Calculated properties

## Sr<sub>3</sub>Ag<sub>2</sub> (space group R-3, #148)
r2SCAN results
line resistivity at 8 nm linewidth and 300 K (square cross-section, r2SCAN with any spin-orbit coupling correction): 54.3 μΩ·cm
Drude momentum relaxation time of electrons at room temperature in r2SCAN, with any spin-orbit coupling correction included: 19.1 fs
phonon-limited resistivity at 77 K from the Ziman formula (r2SCAN, including any spin-orbit correction): 9.53 μΩ·cm
plasma frequency (r2SCAN, with any SOC correction): 2.48 eV
(1/ρ)(dρ/dT) of the phonon-limited resistivity at room temperature in r2SCAN with any SOC correction: 0.339 % per K
maximum-to-minimum directional resistivity ratio from r2SCAN with any spin-orbit coupling correction: 1.60

## Hf<sub>2</sub>S<sub>3</sub> (space group C2/m, #12)
r2SCAN results
shear modulus: 55 GPa
E: 138 GPa

## SrRu<sub>2</sub>As<sub>2</sub> (space group I4/mmm, #139)
rev-vdW-DF2 results
net spin moment: 0.00 μB/atom

## NbCoAs (space group Pnma, #62)
r2SCAN results
average volume per atom: 13.9 Å3/atom